First-principles data

When Sn2Pd4Sr in I4/mcm, No. 140 is calculated with r2SCAN meta-GGA, the magnitude of the Pd quadrupole coupling constant is 88.0 MHz, the position of the highest-frequency peak in the palladium NQR spectrum is 23.4 MHz, the EFG Vzz (Sn) is 8.66 ×10²¹ V/m² and the ηQ(Sn) is 0.88. When KGdO2 in R-3m is calculated with r2SCAN meta-GGA, the magnitude of the Gd quadrupole coupling constant is 543 MHz, the position of the highest-frequency peak in the gadolinium NQR spectrum is 272 MHz, the EFG Vzz (O) is 0.41 ×10²¹ V/m², the ηQ(O) is 0.03, the magnitude of the O quadrupole coupling constant is 0.252 MHz and the position of the highest-frequency peak in the oxygen NQR spectrum is 0.076 MHz. We ran r2SCAN+rVV10 on VSc2K3Se6 in C2/m, No. 12 and found that its magnitude of the V quadrupole coupling constant is 9.01 MHz and its position of the highest-frequency peak in the vanadium NQR spectrum is 1.93 MHz. We ran r2SCAN meta-GGA on GaZn2Ag9 in P4/mmm, No. 123 and found that its magnitude of the Ga quadrupole coupling constant is 1.50 MHz and its position of the highest-frequency peak in the gallium NQR spectrum is 0.750 MHz. We ran r2SCAN+rVV10 on C14H20CaO2 in Fdd2, No. 43 and found that its magnitude of the O quadrupole coupling constant is 11.7 MHz and its position of the highest-frequency peak in the oxygen NQR spectrum is 3.19 MHz. When C10H8Br2Cl2CuN2 in P21/c, No. 14 is calculated with r2SCAN+rVV10, the magnitude of the Cu quadrupole coupling constant is 21.5 MHz, the position of the highest-frequency peak in the copper NQR spectrum is 10.8 MHz, the EFG Vzz (Br) is 76.3 ×10²¹ V/m², the ηQ(Br) is 0.06, the magnitude of the Br quadrupole coupling constant is 569 MHz and the position of the highest-frequency peak in the bromine NQR spectrum is 285 MHz. We ran r2SCAN meta-GGA on MnNbP in Pnma, No. 62 and found that its magnitude of the Mn quadrupole coupling constant is 16.3 MHz, its position of the highest-frequency peak in the manganese NQR spectrum is 4.79 MHz, its EFG Vzz (P) is -1.26 ×10²¹ V/m² and its ηQ(P) is 0.81. We ran r2SCAN meta-GGA on MgTiPt2 in P4/mmm and found that its magnitude of the Ti quadrupole coupling constant is 0.580 MHz and its position of the highest-frequency peak in the titanium NQR spectrum is 0.124 MHz.